Simulation summary

| Crystal | Space group | Method | Result |
|---|---|---|---|
| NiAs2O4 | P42/mbc | r2SCAN+U | bulk modulus 72 GPa |
| CaPd₃Ge | P4mm, no. 99 | r²SCAN | unscreened intraband plasma energy 4.44 eV; smallest principal Drude plasma energy ħω_p 4.17 eV; plasmonic figure of merit −ε′/ε″ at 633 nm 0.27; solar absorptance α_s (opaque) 38 %; visible light transmittance of a 10 nm film 25 %; spectral width of the indefinite-permittivity range 0.00 eV |
| Ca₂Pd₃Ge₂ | Pmma, no. 51 | r²SCAN | imaginary part of the interband dielectric function at 3 eV 7.0; imaginary part of the interband dielectric function at 5 eV 5.4 |
| GeIrS₃ | P2₁/m, no. 11 | r2SCAN+rVV10 | Fermi-level density of states 0.25 per eV per atom |
| LaCm(PO₄)₂ | I4̄m2, no. 119 | r2SCAN shifted to the HSE06 gap | real part of the refractive index at 589 nm with the electric field perpendicular to c 1.73; refractive index n_c at 589 nm 1.80 |
| TaNi₄Au | F4̄3m, no. 216 | r²SCAN | number of 5d electrons per tantalum atom in filled states 4.1; Ta 5d-band center vs. E_F (occupied states) -3.32 eV; number of 3d electrons per nickel atom in filled states 8.9; Ni 3d-band center vs. E_F (occupied states) -2.20 eV; number of 5d electrons per gold atom in filled states 9.6; Au 5d-band center vs. E_F (occupied states) -5.62 eV |
| Pd2AuGe4 | R-3m | r²SCAN | wavelength at the reflectance minimum 640 nm; reflectance at the dip 61 % |
| NaNp₂F₇ | C2/m, no. 12 | r²SCAN | net magnetic moment μ 0.00 Bohr magnetons per atom |